First-principles data

* interstitial O near the interface of amorphous HfO2 on amorphous InGaZn4O7, 0.5 Å into the amorphous InGaZn4O7 from interface 1, bonded to 2 O at charge +2, bonded to 2 Hf + 1 Zn at charge -2: HISS (remark: one site in one model; the defect moves or rebonds away from this site; its depth differs with its charge; the same calculation in HSE06 missed its lab check) effective U for charge state +1 -1.27 eV, effective U for charge state 0 2.08 eV
* amorphous multicomponent oxide with In, Ga and Zn cations in a mole ratio of 1:4:1, O atom (bonded to 1 In and 2 Ga at 1.84 to 2.11 Å), defect-free, quenched sample 3: r2SCAN with semicore states (remark: such values missed their lab check; a learned potential made the glass) ¹⁷O QCC (C_Q) 5.88 MHz
* polar o-phase (Pca21) Hf0.5Zr0.5O2 (111) layer between two grounded Rh (111) contacts, 6 cation planes thick, ordered alloy, fcc Rh strained to fit the film, abrupt single-domain model, polarization counted from cubic fluorite, with 1/2 N added for each outermost cation at its top interface, polarized toward the top interface: RPBE on r2SCAN+rVV10 geometries (remark: not checked against measurements) top-contact Schottky barrier for electrons minus that of the stoichiometric contact 0.17 eV
* cassiterite (SnO2), Al_Sn-Al_Sn, charge 0, spin 1, about C1 symmetry, nucleus: O with 1 Al at 2.11 Å and 2 Sn at 2.23 to 2.26 Å, 2.78 Å from the atom with the most spin: r2SCAN on HSE06 geometries oxygen-17 quadrupole coupling constant (QCC) -9.71 MHz, Voronoi atomic spin population ρ 0.749 electrons
* a-In-Ga-O (cation ratio In:Ga = 1:5), H atom (neighbours Ga at 1.58 Å (which has 3 O), In at 2.16 Å (4 O); nearest O at 2.46 and 2.58 Å) at an O vacancy with one H 3.0 Å away (charge 0; as H on metal; the missing O was bonded to 3 Ga; the metals nearest to the vacant site are Ga at 1.6 Å, Ga at 1.8 Å, Ga at 2.2 Å, Ga at 3.5 Å and Ga at 3.5 Å): LAK on r2SCAN geometries (remark: not checked against measurements; a learned potential made the glass; this form is never the stable one in HSE06) isotropic hyperfine coupling a_iso(¹H) 5.8 MHz, weakest principal hyperfine coupling to the hydrogen-1 nucleus 3.6 MHz, ¹H hyperfine interaction along the principal axis of second-strongest coupling 3.9 MHz, ¹H A-tensor principal value (largest by absolute value) 9.7 MHz
* monoclinic HfO2, W_Hf-H_i, net spin 1 μB at charge 0 and 2 μB at charge -1: HSE06 hybrid DFT (remark: the host also self-traps holes; such barriers missed their lab check, and real ones can be far lower) nonradiative hole capture barrier in the Marcus approximation, charge state -1 before capture 2.22 eV
* adsorbate-free Au(111) surface, ordered monolayer of the carboxylic acid C12H24O2 (R-COOH → RCOO* + ½ H2, R = undecyl): BEEF-vdW on rev-vdW-DF2 geometries (remark: this kind of calculation missed its lab check; without the herringbone reconstruction) most stable coverage by energy per molecule (among 3.92, 4.58 and 5.49) 4.58 molecules/nm²
* amorphous Ga-Zn oxide (Ga:Zn = 1:1), O atom (of a hydroxyl; neighbours Ga at 1.98 Å (which has 5 O), Zn at 2.08 Å (5 O), Zn at 2.25 Å (5 O); H at 0.983 Å; 0.98 Å from the defect) at interstitial H (charge +1; as a hydroxyl; nearest metals Zn at 2.5 Å, Ga at 2.5 Å, Zn at 2.5 Å, Zn at 2.6 Å and Ga at 2.8 Å): HSE06 on r2SCAN geometries (remark: such values missed their lab check; a learned potential made the glass; includes a lasting rearrangement of the glass) ¹⁷O QCC (C_Q) -5.19 MHz, quadrupolar asymmetry parameter η_Q 0.66
* a-In-Ga-O (cation ratio In:Ga = 1:2), In atom (bonded to 5 O at 2.02 to 2.22 Å), defect-free, quenched sample 3: LAK on r2SCAN geometries (remark: such values missed their lab check, which had only other elements; a learned potential made the glass) ¹¹⁵In quadrupolar coupling constant C_Q 337 MHz
* amorphous multicomponent oxide with In, Ga and Zn cations in a mole ratio of 4:1:1, O atom (bonded to 3 In, 1 Ga and 1 Zn at 1.97 to 2.60 Å), defect-free, quenched sample 5: r2SCAN with semicore states (remark: such values missed their lab check; a learned potential made the glass) ¹⁷O QCC (C_Q) 1.84 MHz
* α-cristobalite SiO2(101) slab with single (Q3) silanols at a coverage of 4.9 nm⁻², N atom (in H3N2Ni; bonded to H, N and Ni; accepting an H bond from O) of the adsorbed product of the step O-Ni(acac)* + N2H4 → O-Ni(NHNH2)* + Hacac (earlier: Ni(acac)2 binds at O-H and loses acac as Hacac), coverage 0.61 per nm²: HSE06 ΔSCF on r2SCAN+rVV10 geometries (remark: its lab check passed, but had no case like this; the product may have lower forms) N 1s BE (vs. E_vac of the adsorbate-free surface, one-point calibration to experiment) 405.75 eV
* Pt_Ta in a-TaC, mean over sites: r2SCAN meta-GGA (remark: a learned potential made the glass) Bader effective charge of Pt, positive for electron loss -0.38 e, V_B(Pt) 19.0 Å^3, Pt magmom 0 μB, minimum interatomic distance to Pt 2.10 Å
* Ge-doped MgZnO2 (Pmc2₁), 12.5% Ge_Mg, 2.6×10²¹ cm⁻³, ordered alloy, periodic array of neutral dopants, at the undoped r2SCAN lattice, no spin-orbit coupling: r2SCAN meta-GGA (remark: not checked against measurements; the host is distorted throughout the cell; the valence band edge is ill-defined) calculated centroid of the second-lowest in-gap impurity band, measured from the valence band maximum 1.33 eV, calculated E_min − E_VBM of the second-lowest impurity band in the gap 0.94 eV, calculated E_top(second-lowest impurity band, in gap) − E_VBM 1.46 eV, fraction of states filled in the second-lowest impurity band in the band gap 100 %, Ge projection of the second impurity band up from the bottom of the gap 30 %, percentage of the second-lowest in-gap impurity band on the neighbors of Ge 53 %
* wurtzite-phase Al0.67Sc0.33N in which 4.17% of the anions are replaced by carbon and 4.17% by oxygen, stress-free, one quasi-random Al32Sc16C2N44O2 cell, uniform polarization reversal through the layered hexagonal structure: DFT-LDA (remark: not checked against measurements) ferroelectric switching energy barrier 50.6 meV per formula unit, reaction energy of polarization switching, E_final − E_initial, without dopant rearrangement 20.5 meV per formula unit, spontaneous polarization P_s (half the switched charge along c) 100.5 μC/cm2
* short-circuited CoSi2(001)/Hf0.5Zr0.5O2(001)/CoSi2(001) capacitor with a ferroelectric Pca2_1 film and Si-terminated electrodes, 8 cation planes thick, ordered alloy, fluorite-type CoSi2 strained to fit the film, abrupt single-domain model, polarization counted from cubic fluorite, with 1/2 H added for each outermost cation at its top interface, polarized toward the top interface: r2SCAN+rVV10 (remark: the same calculation in HSE06 missed its lab check; the electrode is strained by up to 5.1%) n-type Schottky barrier with polarisation pointing away from the interface 1.46 eV, E_C − E_F at the interface that the polarisation points towards 0.98 eV, hole barrier Φ_h at the interface with negative bound polarization charge 3.12 eV, hole barrier height for polarization directed toward the interface 3.60 eV
* m-ZrO2, Ga_Zr-La_Zr, charge -2, atom: O with 3 Zr at 2.03 to 2.13 Å, 2.9 Å from the defect: PBEsol ΔSCF on r2SCAN geometries (remark: such values missed their lab check) O 1s binding energy shift with respect to the corresponding site in the pristine bulk -1.02 eV, O 1s BE shift referenced to the mean over O sites in the pristine host -0.80 eV
* aqueous conversion of [Bi(C4H3O6)(H2O)3] (roughly octahedral, singlet, ligand bound by 1 alcohol O and 2 carboxyl O, protonated at alcohol O) to [Bi(C4H3O6)(H2O)2] (square pyramidal, singlet, ligand bound by 1 alcohol O and 2 carboxyl O, protonated at alcohol O), balanced by liquid water; ligand, in any protonation state: L-tartrate: PBE0-D3(BJ)/SMD//B3LYP-D4 with no outer waters (remark: not checked against measurements) standard free energy change ΔG° at 25 °C -4.9 kJ/mol
* In on Si's site with added H near the interface of pseudomorphic Si0.75Ge0.25 on Si(001), 3.4 Å into the Si0.75Ge0.25 from interface 1: TASK (remark: one site in one model; shallow levels aren't counted) thermodynamically stable charge state for all Fermi levels in the Si0.75Ge0.25 gap 0.00 e
* HfOF2 in amorphous form, ligand transfer F* + SiHCl(CH3)2 → Cl* + SiHF(CH3)2, which hands Cl to a top Hf atom (originally bonded to 6 F), 1.39 nm² cell: RPBE//r2SCAN+rVV10 (remark: r2SCAN+rVV10 missed its lab check on barriers; a higher saddle may lie on the way; one site of one small amorphous model; the barrier may be largely the molecule's release from another site) barrier height measured from the adsorbed state 0.49 eV, transition state energy with respect to the separated reactants 0.89 eV, reverse reaction barrier with the products still adsorbed 0.71 eV
* amorphous Ga-Zn oxide (Ga:Zn = 1:2), O atom (bonded to 3 Ga; 2.76 Å from the defect) at interstitial H (charge +1; as a hydroxyl; nearest metals Ga at 2.4 Å, Zn at 2.5 Å, Zn at 2.6 Å, Zn at 2.8 Å and Ga at 2.9 Å): r2SCAN meta-GGA (remark: such values missed their lab check; a learned potential made the glass; includes a lasting rearrangement of the glass) ¹⁷O QCC (C_Q) 5.60 MHz, quadrupolar asymmetry parameter η_Q 0.20
* silicon vacancy near the interface of HfO2/SiO2 on the (110) surface of Si, 2.8 Å into the Si from interface 1, the upper (110) face of Si against SiO2, at a site bonded to 4 Si: HSE06 hybrid DFT (remark: one site in one model; one charge is only metastable; this method missed its lab check) vertical transition level relative to the Si valence band maximum, q = 0 → -1 1.59 eV, E_rel (q: 0 → -1, after the vertical transition) 0.17 eV, vertical transition level relative to the Si valence band maximum, q = -1 → 0 1.21 eV, E_rel (q: -1 → 0, after the vertical transition) 0.22 eV, ΔQ between the relaxed geometries of charge states 0 and -1 2.6 amu^½ Å
* CoSi2 (space group Fm-3m, cubic), F_i, most stable site, F next to 2 Si, host Co displaced off the lattice sites: r2SCAN meta-GGA (remark: rough, from a coarse k-mesh) Ω_rel 10.8 Å^3
* amorphous multicomponent oxide with In, Ga and Zn cations in a mole ratio of 1:2:1, O atom (bonded to 1 In, 2 Ga and 1 Zn; 3.87 Å from the defect) at an O vacancy with one H 2.4 Å away (charge -1; as H on metal; the missing O was bonded to 3 Ga; the metals nearest to the vacant site are Ga at 1.4 Å, Zn at 2.0 Å, Ga at 2.3 Å, Zn at 3.0 Å and Ga at 3.2 Å): r2SCAN meta-GGA (remark: such values missed their lab check; a learned potential made the glass; metals trap two of the electrons, and in HSE06 such forms are almost never as stable as charge +1) ¹⁷O QCC (C_Q) 2.61 MHz, quadrupolar asymmetry parameter η_Q 0.87
* N vacancy near the interface of pseudomorphic Al0.5Ga0.5N on GaN(0001), 3.5 Å into the Al0.5Ga0.5N from interface 1, the Ga face, (0001), of GaN against Al0.5Ga0.5N, at a site bonded to 2 Al + 2 Ga: HSE06 hybrid DFT (remark: one site in one model; a metastable level; this method missed its lab check) energy of the +2/+1 transition level relative to the valence-band edge of Al0.5Ga0.5N 0.82 eV, CTL (+2/+1) depth below the Al0.5Ga0.5N CBM 3.33 eV